At the r2SCAN level, CsRuSe2 (C2/c) (no spin) shows an E_form of -0.71 eV atom⁻¹.
According to HSE06, K6Ti2O7 (P21/c) has a calculated smallest valence-to-conduction band separation at the same k-point of 5.04 eV.
According to r²SCAN+rVV10, Pb3SnTe4 (Cmmm) has a volume of 33.6 Å3/atom.
According to r²SCAN, for the best-conducting or the mean polarisation, L21 Pd2HfIn (remark: above a zero of ε1 at 2.11 eV that is too damped to count) has a lowest plasmon energy (best-conducting or mean polarization) of 13.11 eV.
At the r2SCAN level, the (0001) face of Ti3SnN2 (P63/mmc) shows a surface energy of 1.47 J/m2.
At the the Boltzmann equation for a metal (on r²SCAN's electron-phonon coupling, with PBEsol's spin-orbit correction) level, C15 HfNi2 shows an electron λ_mfp (300 K, r2SCAN, any SOC correction applied) of 3.4 nm, a ρph(300 K) of 59.26 μΩ·cm, a ρ(300 K) for 8 nm × 8 nm wire (r2SCAN, SOC-corrected where applicable) of 72.4 μΩ·cm, a τ_Drude (300 K, r2SCAN, SOC-corrected where applicable) of 9.3 fs, a resistivity anisotropy ρ_max/ρ_min (r2SCAN, with any spin-orbit correction) of 1.00 and a lowest principal value of ρe-ph at 300 K from r2SCAN with any correction for spin-orbit interaction of 59.26 μΩ·cm.
At the r2SCAN level, CoGe2 (Cmce) shows a magnetic moment of 0.00 Bohr magnetons per atom.
At the HSE06 with spin-orbit coupling level, ordered Hg0.4Cd0.4Zn0.2Se (I-4m2) shows an E_inv (HSE06, negative for inverted bands) of 0.75 eV, a HSE06+SOC band gap of 0.66 eV and a topologically nontrivial band gap calculated with HSE06 of 0.00 eV.